Crystal & Symmetry & Functional & Enthalpy of formation [eV atom⁻¹] \\
\hline
Ga$_{2}$PAs & No. 156 & PET-MAD-S 1.6 (machine-learned potential) & -0.46 \\